Calculated properties

Crystal & Symmetry & Functional & W-site V$_{zz}$ [×10²¹ V/m²] & W-site field-gradient asymmetry parameter & At-site V$_{zz}$ [×10²¹ V/m²] & At-site field-gradient asymmetry parameter \\
\hline
WSe6AtCl6 & P-1 & r2SCAN+rVV10 & 27.5 & 0.19 & 318 & 0.01 \\